Within GGA-PBEsol, Hg_Al in Al2CoFe (P4/mmm) (doped with 12.5% mercury and biaxially strained by +2.25% in the (001) plane) is found to have a density of states within about 0.4 eV of the Fermi level of 0.852 states/eV per atom, a spin polarisation near the Fermi level of -41.22 %, a net spin moment of the cell of 3.027 μB and a largest spin moment on one atom of 0.792 μB.
Within LAK, HfGa3 (Fmmm) is found to have a density of states within about 0.4 eV of the Fermi level of 0.251 states/eV per atom.
Within r2SCAN meta-GGA, the (110) surface of Sr8Ca (I4/mmm) (17.6 Å film) is found to have a surface energy of 0.37 J/m2.
Within r2SCAN meta-GGA, a (110) slab of NbTiO4 (I41md) (film 7.1 angstroms in thickness) is found to have a work function of 4.39 eV.
Within GGA-PBEsol, ZnCsAs (C2/m) (remark: without LO-TO splitting) is found to have a highest zone-center phonon frequency of 267 cm-1.
A (100) slab of Au4Rh (I4/m) (film 9.5 angstroms in thickness) was studied in GGA-PBEsol, where its density of states within about 0.2 eV of the Fermi level equals 1.003 states/eV per atom.
Within PET-OMat-S (machine-learned potential), a (110) slab of Al2CuCo3 (P4mm) (film 5.9 angstroms in thickness) is found to have a surface energy of 1.79 J/m2.
Within DFT-LDA, InCrBF6 (P1) (remark: doubtful: it includes the strain energy of another functional's geometry) is found to have a formation energy of -2.44 eV/atom.